{"compound": "molybdenum phosphide (MoP)", "space_group": "P-6m2", "system": "germanium diffusion via vacancies, substituting for Mo, as a complex with a vacant Mo site", "method": "RPBE on r²SCAN geometries", "remark": "the same calculation in r2SCAN missed its lab check; a structure wasn't relaxed in its final electronic state; an upper bound", "activation energy of diffusion at a fixed vacancy concentration [eV]": 3.36}
{"compound": "model 3 of the SiO2/Si(001) interface", "system": "Si dangling bond (backed by three Si, a centre of the Pb family) near the interface, 0.9 Å into the Si from interface 1, total charge 0, reaction: Si-H + H2O → Si-OH + H2", "method": "r²SCAN", "remark": "one path at one site in one model; not checked against measurements", "energy of the transition state relative to the neutral passivated site alone and H2O in the gas [eV]": 1.31, "energy of the final state relative to the neutral passivated site alone and H2O in the gas [eV]": -0.48}
{"compound": "the reaction Ti(N(CH3)2)2Cl2* + H* → Ti(N(CH3)2)Cl2* + HN(CH3)2* on Al-terminated Al3Ti(110) precovered with 17.1 H per nm²", "system": "1.4 nm² cell", "method": "RPBE//rev-vdW-DF2", "remark": "the layer rearranges into a higher form than its reference, and a lower one may exist; the surface itself rearranges; the search may have missed a lower arrangement of the layer", "activation barrier from the separately adsorbed reactants [eV]": 1.78}
{"compound": "Aurivillius-phase strontium bismuth tantalate", "space_group": "Cmc2_1", "system": "ruthenium-on-bismuth substitution (Ru_{Bi})", "method": "r²SCAN", "remark": "this charge state isn't settled", "distance from the Ru atom to its nearest neighbour, O (charge +3) [Å]": 1.65, "displacement of the Ru atom from the lattice site (charge +3) [Å]": 0.61}
{"compound": "the reaction AlH2Br* → AlH2* + Br* on W(110)", "method": "harmonic transition-state theory on r²SCAN+rVV10//rev-vdW-DF2", "remark": "the same calculation in rev-vdW-DF2 missed its lab check on barriers", "log10 of the forward rate constant in s⁻¹ (200 °C)": 7.9, "log10 of the forward rate constant in s⁻¹ (300 °C)": 8.7, "log10 of the forward rate constant in s⁻¹ (400 °C)": 9.4, "log10 of the backward rate constant in s⁻¹ (300 °C, per site at unit coverages)": 7.0, "log10 of the reaction probability per collision from the gas (300 °C)": 0.0}
{"compound": "Sn on Ga's site with added H near the interface of amorphous SiO2 on β-Ga2O3(-201)", "system": "2.6 Å into the β-Ga2O3 from interface 1", "method": "TASK", "remark": "one site in one model; a metastable level in HSE06; its depth differs with its charge; the same calculation in HSE06 missed its lab check", "transition level above valence band of β-Ga2O3 (+2/+1) [eV]": 3.04}
{"compound": "reaction CoCp(CO)2* → Co(CO)2* + (Cp)* on Si-terminated CoSi2(111) precovered with 6.1 Co per nm²", "system": "1.49 nm² of surface per periodic cell", "method": "r²SCAN+rVV10//rev-vdW-DF2", "remark": "the same calculation in rev-vdW-DF2 missed its lab check on clean surfaces' barriers; may include the slab's own magnetism; an adsorbed state may be short-lived; it may split as it lands; DFT didn't follow the whole path", "activation barrier from the adsorbed reactant [eV]": 0.34}
{"compound": "amorphous Al2O3 film on a β-Ga2O3(-201) substrate", "system": "Ga atom (bonded to 5 O at 1.95 to 2.23 Å and 1 Ga at 2.61 Å; 1.9 Å from the defect's centre; 2.1 Å into the β-Ga2O3 from the interface) at an O vacancy (charge 0; 0.8 Å into the β-Ga2O3 from the interface) in a stack", "method": "HSE06 ΔSCF", "remark": "atoms' shifts narrowly missed their lab check; one small model of the interface; the glass has partly ordered", "core-level Ga 2p binding-energy shift (relative to the same atom without the defect) [eV]": -0.29}
{"compound": "non-crystalline In-Zn oxide of metal composition In:Zn = 5:1", "system": "In atom (neighbours O at 2.09, 2.10, 2.14, 2.18 and 2.24 Å; nearest metal In at 3.17 Å; 2.1 Å from the defect) at an O vacancy (charge +2; the missing O was bonded to 4 In; nearest metals In at 2.1 Å, In at 2.4 Å, In at 2.6 Å, In at 3.1 Å and In at 3.1 Å)", "method": "HSE06 on r²SCAN geometries", "remark": "such values missed their lab check, which had only other elements; a learned potential made the glass", "quadrupole coupling C_Q of ¹¹⁵In [MHz]": 172, "field-gradient asymmetry η": 0.50}
{"compound": "adsorbate-free Nb(110)", "system": "Cl atom (bonded to 3 Nb of the surface) of the adsorbed product of the step MoCl5 → MoCl4* + Cl*, surface concentration Γ = 0.81 nm⁻²", "method": "RPBE ΔSCF on r²SCAN+rVV10 geometries", "remark": "its lab check passed, but had no case like this; the product may have lower forms", "core-level Cl 2p3/2 binding energy (from the Fermi level, calibrated to one measured line) [eV]": 199.55}
{"compound": "aqueous [Co(C5H7NO4)(H2O)3]", "system": "octahedral, quartet, ligand bound by 1 amine N and 2 carboxyl O; ligand, in any protonation state: L-glutamate", "method": "ωB97M-V/SMD//B3LYP-D4 with no outer waters", "HOMO energy [eV]": -9.342, "LUMO energy (may be a diffuse state) [eV]": 0.619, "continuum solvation energy [kJ/mol]": -229.3, "dipole moment [D]": 15.45}
{"compound": "reaction Rh(EtCp)(cod)* → Rh(cyclo[CH2CH2CHCHCH2CHCHCH])(EtCp)* + H* on Rh(111) precovered with 5.7 NH per nm²", "system": "1.57 nm² cell, cod: 1,5-cyclooctadiene", "method": "optB88-vdW//rev-vdW-DF2", "remark": "the same calculation in rev-vdW-DF2 missed its lab check on clean surfaces' barriers; it binds differently on the clean surface", "energy of the transition state less that on the clean surface, both relative to the gas [eV]": 0.97}
{"compound": "silicon (Si)", "space_group": "Fd-3m", "system": "tantalum on the silicon site at the undissociated 60° dislocation, Burgers vector 1/2⟨110⟩, line along ⟨110⟩, glide plane (111), core structure: glide set, with a 5/7 ring and its core atoms paired along the line, one defect per 15.4 Å of line", "method": "r²SCAN", "remark": "this method missed its lab check; the clean dislocation would itself be charged", "binding energy to the dislocation (positive if they attract, Fermi level at mid-gap, charge +1 at the core and 0 in the bulk) [eV]": 1.77}
{"compound": "a-HfO2/a-In3GaZn2O8 stack", "system": "O atom (bonded to 1 Zn at 2.01 Å and 3 In at 2.15 to 2.27 Å; 1.5 Å from the defect's centre; 3.4 Å into the amorphous In3GaZn2O8 from the interface) at an O vacancy (charge 0; 4.0 Å into the amorphous In3GaZn2O8 from the interface) in a stack", "method": "HSE06 ΔSCF", "remark": "atoms' shifts narrowly missed their lab check; one small model of the interface; includes a wider rearrangement of the stack; atoms move off their sites; the defect has rebonded away from its first site", "core-level O 1s binding-energy shift (relative to the same atom without the defect) [eV]": 0.64}
{"compound": "an O vacancy with added H and F near the interface of orthorhombic Hf0.5Zr0.5O2(100) on amorphous SiO2", "system": "0.7 Å into the orthorhombic Hf0.5Zr0.5O2 from interface 1", "method": "r²SCAN", "remark": "one site in one model; a lower state of another sort isn't counted; not checked against measurements", "passivation reaction energy (negative if exothermic) exchanging atoms with H2 molecules and F2 molecules (Fermi level at mid-gap of orthorhombic Hf0.5Zr0.5O2) [eV]": -5.25, "passivation reaction energy (negative if exothermic) from HF (Fermi level at mid-gap of orthorhombic Hf0.5Zr0.5O2) [eV]": -2.43}
{"compound": "hafnium diboride (HfB2)", "space_group": "P6/mmm", "system": "interstitial tantalum diffusion", "method": "RPBE on r²SCAN geometries", "remark": "not checked against measurements; a lower path may be missing", "migration barrier (within the (001) plane) [eV]": 1.68, "upper bound on the migration barrier (in all three dimensions) [eV]": 2.47, "migration barrier as a true interstitial, never resting on a host atom's site [eV]": 2.47}